DFT results

Task: estimate the r2SCAN result for SrPd2SbAs [No. 139].
Answer: field gradient Vzz (Sr) -0.03 ×10²¹ V/m², field gradient Vzz (Sb) 11.3 ×10²¹ V/m², field gradient's asymmetry (Sb) 0.00, quadrupole coupling size (Sb) 148 MHz, highest NQR line (Sb) 44.3 MHz and field gradient Vzz (As) -11.3 ×10²¹ V/m²

Q: What does r2SCAN give for intermetallic Fe5Ni6Zn [No. 71]?
A: The plasma frequency is 5.70 eV, the rms Fermi velocity is 4.77 ×10⁵ m/s, the resistivity times mean free path is 10.9 ×10⁻¹⁶ Ω m², the lowest plasma frequency is 5.56 eV, the highest plasma frequency is 5.89 eV and the resistivity times mean free path along best axis is 9.30 ×10⁻¹⁶ Ω m².